Calculated properties

At the DFT (r2SCAN) level, Al2ZnTi [P4/mmm] shows a net magnetic moment of 0.00 μB/atom.
According to DFT (r2SCAN), AgNa7 [Fm-3m] has a net magnetic moment of 0.00 μB/atom.
At the hybrid DFT (HSE06) level, TlAsO3 [Pma2] shows a net magnetic moment of 0.00 μB/atom.
According to DFT-PBEsol, Li6AsN [R-3m] has a net magnetic moment of 0.00 μB/atom.
According to DFT (r2SCAN), CaNa4P6O18 [C2/c] has a net magnetic moment of 0.00 μB/atom.
At the DFT (r2SCAN) level, hexagonal lanthanum(III) hydroxide shows a net magnetic moment of 0.00 μB/atom.
According to rev-vdW-DF2, lead chloroiodide [Pnma] has a net magnetic moment of 0.00 μB/atom.
At the r2SCAN+rVV10 level, AuBa2BO3 [P-3m1] shows a net magnetic moment of 0.00 μB/atom.
According to DFT (r2SCAN), BiLiS2 [Fd-3m] has a net magnetic moment of 0.00 μB/atom.
At the r2SCAN+rVV10 level, BaMgSb2 [P21/m] shows a net magnetic moment of 0.00 μB/atom.
According to DFT (r2SCAN), In2PtCa [Cmcm] has a net magnetic moment of 0.00 μB/atom.
At the DFT-PBE level, Mn2RuPt [P4/mmm] shows a net magnetic moment of 0.00 μB/atom.